First-principles data

NaCaBiO4 (Imma)
functional: HSE06
E_form: -1.66 eV per atom

Be₃Zn₃Se₄S₂ (I4̄2d)
functional: r²SCAN
magnetic moment per atom: 0.00 μB per atom

Na6BaI8 (Fm-3m)
functional: r²SCAN
cell volume per atom: 37.4 Å3/atom

BeFe₈B₁₅ (P1)
functional: r²SCAN
modulus of elasticity in shear: 228 GPa
modulus of elasticity: 551 GPa

V₃P₂O₈ (P4₃32)
functional: r2SCAN+U
bulk modulus: 145 GPa

Ca2Ag2SiO5 (C2)
functional: r²SCAN
calculated bandgap energy: 0.85 eV

Ga₂Mg₂PN₅ (Pc)
functional: r2SCAN+rVV10
magnetic moment per atom: 0.00 μB per atom

Cu₃RuSi₃ (P1)
functional: r²SCAN
cell volume per atom: 12.8 Å3/atom

AlNiBa₂N₃ (P1̄)
functional: r²SCAN
magnetic moment per atom: 0.01 μB per atom

W₂LaAs₅ (P1̄)
functional: r2SCAN+rVV10
E_form: -0.49 eV per atom

Mn2TaSi (Fm-3m)
functional: r²SCAN
E_form: -0.27 eV per atom

Fe2P-type Pt2Ge (P-62m), (11-21) surface, another cut
functional: r²SCAN
remark: perhaps lowered by a distortion
E_surf: 1.22 J/m^2

monoclinic Co₃Se₄
functional: r2SCAN+rVV10
calculated bandgap energy: 0.00 eV

SnCuP (P2₁/c)
functional: the learned potential PET-MAD, at its own relaxed structure and not DFT's
mean atomic volume of the MLFF-optimized structure: 21.81 Å3/atom
formation energy from a machine learning potential at its own optimized geometries: 0.052 eV per atom
MLIP energy above competing phases (MLIP-relaxed structures): 142 meV per atom

Ru₃As₂ (P4̄m2)
functional: r2SCAN+rVV10
mass density: 9.76 g/cc
decomposition energy (negative if stable): 330 meV per atom
cohesive energy Ec: 5.19 eV per atom
density of states at the Fermi level: 0.82 per eV per atom

Ga₅Cr₃Sr (Amm2)
functional: r²SCAN
E_form: -0.16 eV per atom

Be₅P₃ (I4̄m2)
functional: r2SCAN+rVV10
cell volume per atom: 12.6 Å3/atom

Ni₃HgSbO₈ (R3̄m)
functional: r2SCAN+U
calculated bandgap energy: 0.00 eV

PdFeAs₂Se₂ (P2₁)
functional: r²SCAN
bulk modulus: 123 GPa

Tc₂BiNaO₆ (Pmn2₁)
functional: r2SCAN+rVV10
modulus of elasticity in shear: 78 GPa
modulus of elasticity: 205 GPa

TlCd₃O₅H₄F₃ (P1)
functional: r2SCAN+rVV10
modulus of elasticity in shear: 29 GPa
modulus of elasticity: 79 GPa

ordered Sr₀.₆Ca₀.₄O (Immm)
functional: r²SCAN
E_form: -3.04 eV per atom

Pd₅Ni₃Se₂ (P1)
functional: r²SCAN
bulk modulus: 154 GPa

FeHf₆Sb₂ (P6̄2m)
functional: r²SCAN
mass density: 12.29 g/cc
cohesive energy Ec: 5.77 eV per atom
density of states at the Fermi level: 0.544 per eV per atom